Simulation summary

## Sr2Ca2BiSbO [#107]
r2SCAN+rVV10 results
electron DOS effective mass: 0.29 m_e
effective density of states at the conduction band edge at 300 K: 3.9e+18 cm⁻³
energy difference between the first and second conduction bands: 0.81 eV
m_h*: 0.36 m_e
effective hole mass for density of states calculations: 0.91 m_e
effective density of states in the valence band at 300 K: 2.2e+19 cm⁻³

## Cs2ThO3 [C2/m]
DFT-r2SCAN results
electron DOS effective mass: 1.5 m_e
effective density of states at the conduction band edge at 300 K: 4.4e+19 cm⁻³
energy difference between the first and second conduction bands: 0.61 eV
m_h*: 2.6 m_e
effective hole mass for density of states calculations: 5.5 m_e
effective density of states in the valence band at 300 K: 3.3e+20 cm⁻³

## radium lanthanum ruthenium oxide (Ra2LaRuO6) [#225]
DFT-r2SCAN results
electron DOS effective mass: 1.4 m_e
effective density of states at the conduction band edge at 300 K: 4.1e+19 cm⁻³
energy distance to the next-lowest conduction band with the same spin orientation: 0.45 eV
m_h*: 2.9 m_e
effective hole mass for density of states calculations: 3.6 m_e
effective density of states in the valence band at 300 K: 1.7e+20 cm⁻³

## mitscherlichite (K2CuCl4·2H2O)
DFT-r2SCAN results
electron DOS effective mass: 18 m_e
effective density of states at the conduction band edge at 300 K: 1.9e+21 cm⁻³
energy distance to the next-lowest conduction band with the same spin orientation: 0.00 eV
energy of the opposite-spin conduction band minimum above the CBM: 3.56 eV
m_h*: 3.7 m_e
effective hole mass for density of states calculations: 2.6 m_e

## barium neodymium manganese sulfide (BaNd2MnS5) [#140]
DFT-r2SCAN results
electron DOS effective mass: 0.56 m_e
effective density of states at the conduction band edge at 300 K: 1.1e+19 cm⁻³
energy distance to the next-lowest conduction band with the same spin orientation: 0.40 eV
m_h*: 2.5 m_e
effective hole mass for density of states calculations: 6.2 m_e
effective density of states in the valence band at 300 K: 3.9e+20 cm⁻³

## K2CeI4Cl2 [#12]
r2SCAN+rVV10 results
electron DOS effective mass: 36 m_e
effective density of states at the conduction band edge at 300 K: 5.4e+21 cm⁻³
energy difference between the first and second conduction bands: 0.16 eV
m_h*: 1.1 m_e
effective hole mass for density of states calculations: 1.5 m_e
effective density of states in the valence band at 300 K: 4.6e+19 cm⁻³

## kieserite-type MgSeO4·H2O [C2/c]
DFT-r2SCAN results
electron DOS effective mass: 0.55 m_e
effective density of states at the conduction band edge at 300 K: 1e+19 cm⁻³
energy difference between the first and second conduction bands: 1.15 eV
m_h*: 4.2 m_e
effective hole mass for density of states calculations: 3.7 m_e
effective density of states in the valence band at 300 K: 1.8e+20 cm⁻³

## cesium lead oxide (Cs2PbO3) [#63]
DFT-r2SCAN results
electron DOS effective mass: 0.53 m_e
effective density of states at the conduction band edge at 300 K: 9.8e+18 cm⁻³
energy difference between the first and second conduction bands: 1.66 eV
m_h*: 6.7 m_e
effective hole mass for density of states calculations: 9.9 m_e
effective density of states in the valence band at 300 K: 7.9e+20 cm⁻³

## Na2Rh2TiO6 [C2/m]
DFT-r2SCAN results
electron DOS effective mass: 6.0 m_e
effective density of states at the conduction band edge at 300 K: 3.7e+20 cm⁻³
energy difference between the first and second conduction bands: 0.14 eV
m_h*: 4.5 m_e
effective hole mass for density of states calculations: 4.8 m_e
effective density of states in the valence band at 300 K: 2.6e+20 cm⁻³

## sodium lanthanum cerium telluride (Na3La2CeTe6) [#12]
r2SCAN+rVV10 results
electron DOS effective mass: 9.3 m_e
effective density of states at the conduction band edge at 300 K: 7.1e+20 cm⁻³
energy distance to the next-lowest conduction band with the same spin orientation: 0.00 eV
effective hole mass for density of states calculations: 20 m_e
effective density of states in the valence band at 300 K: 2.2e+21 cm⁻³
energy separation to the next valence band of the same spin: 0.78 eV

## zinc iridium tantalum oxide (ZnIrTaO6) [#102]
DFT-r2SCAN results
electron DOS effective mass: 9.0 m_e
effective density of states at the conduction band edge at 300 K: 6.8e+20 cm⁻³
energy distance to the next-lowest conduction band with the same spin orientation: 0.00 eV
m_h*: 3.4 m_e
effective hole mass for density of states calculations: 6.3 m_e
effective density of states in the valence band at 300 K: 3.9e+20 cm⁻³

## Cr(BF4)2 [#12]
r2SCAN+U+rVV10 results
electron DOS effective mass: 21 m_e
effective density of states at the conduction band edge at 300 K: 2.4e+21 cm⁻³
energy distance to the next-lowest conduction band with the same spin orientation: 2.22 eV
effective hole mass for density of states calculations: 36 m_e
effective density of states in the valence band at 300 K: 5.4e+21 cm⁻³
energy separation to the next valence band of the same spin: 0.69 eV

## Ba8P3NBr4 [#166]
r2SCAN+rVV10 results
electron DOS effective mass: 0.91 m_e
effective density of states at the conduction band edge at 300 K: 2.2e+19 cm⁻³
energy difference between the first and second conduction bands: 0.01 eV
m_h*: 7.0 m_e
effective hole mass for density of states calculations: 8.3 m_e
effective density of states in the valence band at 300 K: 6e+20 cm⁻³

## copper scandium oxide (Cu2Sc2O5) [#33]
DFT-r2SCAN results
electron DOS effective mass: 11 m_e
effective density of states at the conduction band edge at 300 K: 8.8e+20 cm⁻³
energy distance to the next-lowest conduction band with the same spin orientation: 0.00 eV
m_h*: 7.7 m_e
effective hole mass for density of states calculations: 6.6 m_e
effective density of states in the valence band at 300 K: 4.3e+20 cm⁻³

## BaCaGeS4 [#11]
r2SCAN+rVV10 results
electron DOS effective mass: 0.98 m_e
effective density of states at the conduction band edge at 300 K: 2.4e+19 cm⁻³
energy difference between the first and second conduction bands: 0.07 eV
m_h*: 0.94 m_e
effective hole mass for density of states calculations: 1.6 m_e
effective density of states in the valence band at 300 K: 5.3e+19 cm⁻³

## BiZrSbO6 [#163]
DFT-r2SCAN results
electron DOS effective mass: 0.53 m_e
effective density of states at the conduction band edge at 300 K: 9.6e+18 cm⁻³
energy difference between the first and second conduction bands: 0.72 eV
m_h*: 0.63 m_e
effective hole mass for density of states calculations: 0.61 m_e
effective density of states in the valence band at 300 K: 1.2e+19 cm⁻³

## MgFe3Cr2V(PO4)6 [P1]
r2SCAN+U results
electron DOS effective mass: 12 m_e
effective density of states at the conduction band edge at 300 K: 1e+21 cm⁻³
energy distance to the next-lowest conduction band with the same spin orientation: 0.13 eV
energy of the opposite-spin conduction band minimum above the CBM: 0.16 eV
m_h*: 17 m_e
effective hole mass for density of states calculations: 8.0 m_e

## KErP4O12 [#4]
DFT-r2SCAN results
electron DOS effective mass: 0.53 m_e
effective density of states at the conduction band edge at 300 K: 9.6e+18 cm⁻³
energy difference between the first and second conduction bands: 0.87 eV
m_h*: 5.3 m_e
effective hole mass for density of states calculations: 7.3 m_e
effective density of states in the valence band at 300 K: 5e+20 cm⁻³

## strontium lutetium copper sulfide (SrLuCuS3) [#63]
DFT-r2SCAN results
electron DOS effective mass: 0.64 m_e
effective density of states at the conduction band edge at 300 K: 1.3e+19 cm⁻³
energy difference between the first and second conduction bands: 0.50 eV
m_h*: 0.99 m_e
effective hole mass for density of states calculations: 1.2 m_e
effective density of states in the valence band at 300 K: 3.1e+19 cm⁻³

## CaWO4 [I41/amd]
DFT-r2SCAN results
electron DOS effective mass: 1.2 m_e
effective density of states at the conduction band edge at 300 K: 3.2e+19 cm⁻³
energy difference between the first and second conduction bands: 0.59 eV
m_h*: 5.9 m_e
effective hole mass for density of states calculations: 7.6 m_e
effective density of states in the valence band at 300 K: 5.2e+20 cm⁻³

## Tl2PbGeCl6 [#12]
r2SCAN+rVV10 results
electron DOS effective mass: 0.53 m_e
effective density of states at the conduction band edge at 300 K: 9.6e+18 cm⁻³
energy difference between the first and second conduction bands: 0.04 eV
m_h*: 0.28 m_e
effective hole mass for density of states calculations: 0.27 m_e
effective density of states in the valence band at 300 K: 3.6e+18 cm⁻³

## hexagonal Rb3Sb [P63/mmc]
r2SCAN+rVV10 results
electron DOS effective mass: 0.16 m_e
effective density of states at the conduction band edge at 300 K: 1.7e+18 cm⁻³
energy difference between the first and second conduction bands: 2.04 eV
m_h*: 2.6 m_e
effective hole mass for density of states calculations: 6.3 m_e
effective density of states in the valence band at 300 K: 4e+20 cm⁻³

## Tm2GeAt2 [#164]
r2SCAN+rVV10 results
electron DOS effective mass: 1.2 m_e
effective density of states at the conduction band edge at 300 K: 3.5e+19 cm⁻³
energy difference between the first and second conduction bands: 2.53 eV
m_h*: 0.69 m_e
effective hole mass for density of states calculations: 1.4 m_e
effective density of states in the valence band at 300 K: 4.1e+19 cm⁻³

## lanthanum bismuth tin oxide (LaBiSnO6) [#163]
DFT-r2SCAN results
electron DOS effective mass: 0.61 m_e
effective density of states at the conduction band edge at 300 K: 1.2e+19 cm⁻³
energy difference between the first and second conduction bands: 0.43 eV
m_h*: 3.8 m_e
effective hole mass for density of states calculations: 13 m_e
effective density of states in the valence band at 300 K: 1.1e+21 cm⁻³

## cesium gold chloride (Cs3AuCl2) [#71]
r2SCAN+rVV10 results
electron DOS effective mass: 2.9 m_e
effective density of states at the conduction band edge at 300 K: 1.2e+20 cm⁻³
energy difference between the first and second conduction bands: 0.16 eV
m_h*: 1.3 m_e
effective hole mass for density of states calculations: 3.3 m_e
effective density of states in the valence band at 300 K: 1.5e+20 cm⁻³

## barium mercury palladium fluoride (BaHgPdF6) [#5]
DFT-r2SCAN results
electron DOS effective mass: 3.4 m_e
effective density of states at the conduction band edge at 300 K: 1.6e+20 cm⁻³
energy difference between the first and second conduction bands: 0.67 eV
m_h*: 1.4 m_e
effective hole mass for density of states calculations: 5.4 m_e
effective density of states in the valence band at 300 K: 3.1e+20 cm⁻³

## RbSnBr2Cl [#140]
r2SCAN+rVV10 results
electron DOS effective mass: 1.3 m_e
effective density of states at the conduction band edge at 300 K: 3.9e+19 cm⁻³
energy difference between the first and second conduction bands: 0.00 eV
m_h*: 0.14 m_e
effective hole mass for density of states calculations: 0.13 m_e
effective density of states in the valence band at 300 K: 1.1e+18 cm⁻³

## Nb8O3(PO4)(P2O7)7 [P1]
DFT-r2SCAN results
electron DOS effective mass: 5.1 m_e
effective density of states at the conduction band edge at 300 K: 2.9e+20 cm⁻³
energy distance to the next-lowest conduction band with the same spin orientation: 0.00 eV
energy of the opposite-spin conduction band minimum above the CBM: 0.04 eV
m_h*: 7.6 m_e
effective hole mass for density of states calculations: 4.3 m_e

## lanthanum actinium bismuth nitride (LaAcBiN) [#129]
r2SCAN+rVV10 results
electron DOS effective mass: 0.59 m_e
effective density of states at the conduction band edge at 300 K: 1.1e+19 cm⁻³
energy difference between the first and second conduction bands: 0.00 eV
m_h*: 0.48 m_e
effective hole mass for density of states calculations: 2.1 m_e
effective density of states in the valence band at 300 K: 7.5e+19 cm⁻³

## Ca3Fe2O5Cl2 [#139]
r2SCAN+U+rVV10 results
electron DOS effective mass: 30 m_e
effective density of states at the conduction band edge at 300 K: 4.1e+21 cm⁻³
energy distance to the next-lowest conduction band with the same spin orientation: 0.00 eV
m_h*: 1.1 m_e
effective hole mass for density of states calculations: 4.1 m_e
effective density of states in the valence band at 300 K: 2.1e+20 cm⁻³

## cesium barium neptunium selenide (Cs3Ba2NpSe6) [#12]
r2SCAN+rVV10 results
electron DOS effective mass: 5.2 m_e
effective density of states at the conduction band edge at 300 K: 3e+20 cm⁻³
energy distance to the next-lowest conduction band with the same spin orientation: 0.00 eV
m_h*: 6.8 m_e
effective hole mass for density of states calculations: 7.4 m_e
effective density of states in the valence band at 300 K: 5.1e+20 cm⁻³

## CsRbS2 [Pnma]
r2SCAN+rVV10 results
electron DOS effective mass: 1.5 m_e
effective density of states at the conduction band edge at 300 K: 4.8e+19 cm⁻³
energy difference between the first and second conduction bands: 0.00 eV
m_h*: 3.2 m_e
effective hole mass for density of states calculations: 4.9 m_e
effective density of states in the valence band at 300 K: 2.8e+20 cm⁻³